First-principles data

The neutral Ag_{In} defect (next to 7 Au and 1 In) in Au6AgIn3 in P2_1/m, monoclinic (40-atom cell, from the pure elements) was studied in r²SCAN, where its E_form equals 0.77 eV.
Within SevenNet-0 (machine-learned potential), the neutral V_{Cl} defect in Tl2TiFCl4 in P4/mmm, tetragonal (32-atom cell, from the pure elements) is found to have an E_form of 2.60 eV.
A neutral B interstitial in CuAu2Te4 in C2/m (28-atom cell, from the pure elements) was studied in HSE06 (remark: doubtful: it includes the strain energy of another functional's geometry), where its E_form equals 2.27 eV.
A neutral Cu vacancy in Mg3AgCu2 in P4/mmm (24-atom cell, from the pure elements) was studied in HSE06 (remark: doubtful: it includes the strain energy of another functional's geometry), where its E_form equals 0.60 eV.